## SrBiO2Br (010) (#11), t_film = 4.2 Å
DFT (PBEsol) results
E_surf: 0.44 J m⁻²

## Pd3Ag (111) (#221), t_film = 9.0 Å
EAM (force field) results
E_surf: 1.35 J m⁻²

## RuB (P-6m2), (11-20) surface, 5.7 Å film
HSE06 hybrid DFT results
remark: doubtful: it includes the strain energy of another functional's geometry
E_surf: 3.19 J m⁻²

## Ta3Pd (100) (#65), t_film = 8.6 Å
mBEEF results
remark: doubtful: it includes the strain energy of another functional's geometry
E_surf: 2.56 J m⁻²

## Fe8Al2Si (100) (#12), t_film = 10.0 Å
HSE06 hybrid DFT results
remark: doubtful: it includes the strain energy of another functional's geometry
E_surf: 1.46 J m⁻²

## Nb4Au (100) (#12), t_film = 13.4 Å
r2SCAN meta-GGA results
E_surf: 3.23 J m⁻²

## Ni4CuAl3 (110) (#123), t_film = 4.1 Å
r2SCAN meta-GGA results
E_surf: 1.83 J m⁻²

## NbW2Mo (F-43m), (110) surface, 6.7 Å film
MACE-MPA-0 (machine-learned potential) results
E_surf: 2.93 J m⁻²

## GaAl5 (11-20) (#187), t_film = 8.5 Å
DFT (PBEsol) results
E_surf: 0.97 J m⁻²

## Hf5Ru6Sn (Immm), (001) surface, 13.6 Å film
HSE06 hybrid DFT results
remark: doubtful: it includes the strain energy of another functional's geometry
E_surf: 2.94 J m⁻²

## ZrNi2Si2 (I4/mmm), (100) surface, 11.2 Å film
r2SCAN+rVV10 results
E_surf: 2.68 J m⁻²

## MnRh3Ga2 (P-3m1), (11-20) surface, 8.5 Å film
HSEsol results
remark: doubtful: it includes the strain energy of another functional's geometry
E_surf: 2.11 J m⁻²

## La3FeAu (010) (#12), t_film = 3.8 Å
HSE06 hybrid DFT results
remark: doubtful: it includes the strain energy of another functional's geometry
E_surf: 0.94 J m⁻²

## BiNbO4 (I41/a), (101) surface, 9.6 Å film
DFT (PBEsol) results
E_surf: 0.50 J m⁻²

## TaNbVW (110) (#216), t_film = 9.0 Å
HISS+SOC results
remark: doubtful: it includes the strain energy of another functional's geometry
E_surf: 2.83 J m⁻²

## V5Al4 (110) (#139), t_film = 18.4 Å
r2SCAN meta-GGA results
E_surf: 1.87 J m⁻²

## Ti2Co2Cu (100) (#127), t_film = 13.3 Å
r2SCAN+rVV10 results
E_surf: 2.63 J m⁻²

## Ba2SrCa (P4mm), (110) surface, 16.9 Å film
HISS+SOC results
remark: doubtful: it includes the strain energy of another functional's geometry
E_surf: 0.37 J m⁻²

## ordered Ga0.5Al0.5N (010) (#33), t_film = 9.4 Å
LAK results
remark: doubtful: it includes the strain energy of another functional's geometry
E_surf: 2.23 J m⁻²

## ordered Sb2Se1.5Te1.5 (010) (#71), t_film = 6.0 Å
r2SCAN meta-GGA results
E_surf: 0.14 J m⁻²

## AuSn4Sb (110) (#15), t_film = 11.4 Å
DFT (PBEsol) results
E_surf: 0.38 J m⁻²

## Ti2W3 (0001) (#166), t_film = 9.1 Å
TM results
remark: doubtful: it includes the strain energy of another functional's geometry
E_surf: 3.14 J m⁻²

## Ga2Te5 (101) (#87), t_film = 10.3 Å
r2SCAN meta-GGA results
E_surf: 0.29 J m⁻²

## V4CrCo (110) (#123), t_film = 8.2 Å
r2SCAN+rVV10 results
E_surf: 3.19 J m⁻²

## GdVO3 (Pnma), (001) surface, 7.9 Å film
PET-OMat-S (machine-learned potential) results
remark: not the ground state
E_surf: 1.31 J m⁻²

## LiRuO3 (001) (#11), t_film = 14.2 Å
DFT-LDA results
remark: doubtful: it includes the strain energy of another functional's geometry
E_surf: 1.12 J m⁻²

## CoMoAs2 (10-10) (#194), t_film = 11.8 Å
HSE06 hybrid DFT results
remark: doubtful: it includes the strain energy of another functional's geometry
E_surf: 1.84 J m⁻²

## CsHSe (100) (#11), t_film = 9.5 Å
N12-SX results
remark: doubtful: it includes the strain energy of another functional's geometry
E_surf: 0.14 J m⁻²

## Zr2TiIr2In3 (010) (#38), t_film = 6.4 Å
DFT-LDA results
remark: doubtful: it includes the strain energy of another functional's geometry
E_surf: 2.31 J m⁻²

## Pt2AuSn6 (P-31m), (10-10) surface, 17.3 Å film
DFT (PBEsol) results
E_surf: 0.99 J m⁻²

## ZrPdSb (001) (#62), t_film = 4.0 Å
mBEEF results
remark: doubtful: it includes the strain energy of another functional's geometry
E_surf: 1.45 J m⁻²

## Hf3O (11-20) (#182), t_film = 13.8 Å
r2SCAN+D3(BJ) results
remark: doubtful: it includes the strain energy of another functional's geometry
E_surf: 2.90 J m⁻²